Simulation summary

Compound & Symmetry & Case & Functional & Remark & Result \\
\hline
Rh2PdZn9 & P4/mmm & - & r2SCAN & - & density of states within about 0.4 eV of the Fermi level 0.370 states/eV per atom \\
TaCoAl$_{2}$ & P4/mmm, tetragonal & neutral vacant aluminum site, 32-atom simulation cell & PBEsol & - & density of states within about 0.4 eV of the Fermi level 0.479 states/eV per atom \\
scandium monoselenide & P6$_{3}$/mmc, hexagonal & neutral vacant scandium site, 32-atom simulation cell & HSE06 & - & density of states within about 0.4 eV of the Fermi level 0.355 states/eV per atom \\
SnGe$_{3}$Pb$_{3}$C$_{3}$ & R3m, rhombohedral & - & SG4 & - & density of states within about 0.4 eV of the Fermi level 0.388 states/eV per atom \\
Zn$_{7}$Al & P$\bar{6}$m2, hexagonal & mercury on the zinc site (site 3 of 3), 1 of 21 replaced & r2SCAN+SOC & - & density of states within about 0.4 eV of the Fermi level 0.200 states/eV per atom \\
ZrTa2AlC2 & P63/mmc & neutral O interstitial, 48-atom cell & PBEsol & doubtful: the average over energy may be far from the value at the Fermi level itself, and can even change the other way & density of states within about 0.4 eV of the Fermi level 0.281 states/eV per atom \\
W$_{3}$MoC$_{2}$ & P2/m, monoclinic & - & r2SCAN+D3(BJ) & - & density of states within about 0.4 eV of the Fermi level 0.488 states/eV per atom \\
HfCr$_{2}$Al$_{5}$ & C2/m, monoclinic & - & PBEsol & - & density of states within about 0.4 eV of the Fermi level 0.620 states/eV per atom \\
Sr2IrAuC & P4/mmm & Si substituting for C, 1 in 6 & r2SCAN & - & density of states within about 0.4 eV of the Fermi level 0.341 states/eV per atom \\
CoNiCu$_{3}$Al$_{5}$ & P4mm, tetragonal & - & r2SCAN+rVV10 & - & density of states within about 0.4 eV of the Fermi level 0.202 states/eV per atom; spin polarisation near the Fermi level 8.82 %; largest spin moment on one atom 0.862 μB \\
Y$_{3}$Rh$_{9}$Sn$_{3}$Si$_{2}$ & P$\bar{6}$2m, hexagonal & - & optB88-vdW & - & density of states within about 0.4 eV of the Fermi level 0.299 states/eV per atom \\
Sc$_{8}$RuCu$_{2}$ & C2/m, monoclinic & - & PBEsol & - & density of states within about 0.4 eV of the Fermi level 0.844 states/eV per atom; shear modulus (Hill average) 34.73 GPa; Young's modulus (Hill average) 91.12 GPa; Poisson's ratio (Hill average) 0.312; longitudinal speed of sound in a polycrystal 5.292 km/s; transverse speed of sound in a polycrystal 2.767 km/s \\
Nb$_{6}$CrGa$_{2}$ & P31m, trigonal & - & HSE06 & - & density of states within about 0.4 eV of the Fermi level 0.670 states/eV per atom \\
Cu$_{4}$GaGe & C2/m, monoclinic & neutral vacant gallium site, 24-atom simulation cell & MS0 & - & density of states within about 0.4 eV of the Fermi level 0.283 states/eV per atom \\
La$_{9}$AlSn$_{2}$ & P4/mmm, tetragonal & - & vdW-DF3-opt1 & - & density of states within about 0.4 eV of the Fermi level 1.247 states/eV per atom \\
Ta$_{4}$AlSi & I422, tetragonal & molybdenum on the tantalum site, 1 of 16 replaced & HSE06 & - & density of states within about 0.4 eV of the Fermi level 0.469 states/eV per atom \\
Fe$_{3}$GaAl & R$\bar{3}$m, rhombohedral & - & WC & - & density of states within about 0.4 eV of the Fermi level 0.686 states/eV per atom; spin polarisation near the Fermi level -32.70 %; largest spin moment on one atom 1.876 μB \\
W$_{4}$Ir$_{5}$Zn & P4/mmm, tetragonal & - & EV93 & - & density of states within about 0.4 eV of the Fermi level 0.460 states/eV per atom \\
Ti$_{2}$RhPtCuAgAl$_{2}$ & I$\bar{4}$, tetragonal & - & HSE06 & - & density of states within about 0.4 eV of the Fermi level 0.416 states/eV per atom; energy of mixing from Ti2RhPtCu2Al2 and Ti2RhPtAg2Al2 in the P-4m2 structure -0.255 meV/atom \\
V$_{2}$CS & R$\bar{3}$m, rhombohedral & iodine on the sulfur site, 1 of 7 replaced & WC+SOC & - & density of states within about 0.4 eV of the Fermi level 0.700 states/eV per atom \\
Pt$_{2}$Cu & P3m1, trigonal & silver on the platinum site (site 1 of 4), 1 of 24 replaced & SOGGA11 & - & density of states within about 0.4 eV of the Fermi level 0.826 states/eV per atom \\
BaYCuNiO5 & P4mm & neutral O interstitial, 36-atom cell & r2SCAN & - & density of states within about 0.4 eV of the Fermi level 0.285 states/eV per atom \\
InBPAs & Pmm2, orthorhombic & - & HSE06 & - & density of states within about 0.4 eV of the Fermi level 0.018 states/eV per atom \\
LaMn4Se8 & R-3m & neutral Se vacancy (site 1 of 2), 26-atom cell & r2SCAN & - & density of states within about 0.4 eV of the Fermi level 0.364 states/eV per atom; spin polarisation near the Fermi level 99.44 %; net spin moment of the cell 32 μB; largest spin moment on one atom 4.382 μB \\
Sc4GeAsTe2 & P2/m & Sb substituting for As, 1 in 4 & HSE06 & - & density of states within about 0.4 eV of the Fermi level 0.278 states/eV per atom \\
Pd$_{2}$NiZn & P4/mmm, tetragonal & neutral vacant nickel site, 32-atom simulation cell & r2SCAN & - & density of states within about 0.4 eV of the Fermi level 0.638 states/eV per atom; spin polarisation near the Fermi level -61.70 %; net spin moment of the cell 6.34 μB; largest spin moment on one atom 0.934 μB \\
SrPuO$_{4}$ & R$\bar{3}$m, rhombohedral & nitrogen on the oxygen site (4-fold site), 1 of 16 replaced & HSE06 & doubtful: the cells may be in different spin or electronic states, so their differences needn't come from the stated change & density of states within about 0.4 eV of the Fermi level 0.002 states/eV per atom; largest spin moment on one atom 1.997 μB \\
LaRu2In2B & P4/mmm & - & MS0 & - & density of states within about 0.4 eV of the Fermi level 0.371 states/eV per atom \\
Ti$_{4}$Co$_{7}$Ge$_{6}$ & Im$\bar{3}$m, cubic & neutral vacant cobalt site (6-fold site), 34-atom simulation cell & HSE06 & - & density of states within about 0.4 eV of the Fermi level 0.506 states/eV per atom \\
Sc$_{3}$HfZr$_{2}$Ru$_{3}$Ir$_{3}$ & Imm2, orthorhombic & - & r2SCAN & - & density of states within about 0.4 eV of the Fermi level 0.300 states/eV per atom; shear modulus (Hill average) 91.43 GPa; Young's modulus (Hill average) 236.3 GPa; energy of mixing from ScZrRuIr and ScHfRuIr in the F-43m structure 0.647 meV/atom; Poisson's ratio (Hill average) 0.292; longitudinal speed of sound in a polycrystal 5.260 km/s \\
Ta$_{13}$W$_{3}$ & Amm2, orthorhombic & neutral oxygen at an interstitial site, 32-atom simulation cell & N12 & - & density of states within about 0.4 eV of the Fermi level 1.017 states/eV per atom \\
Ag5InSn & P4/mmm & - & HSE06 & - & density of states within about 0.4 eV of the Fermi level 0.326 states/eV per atom \\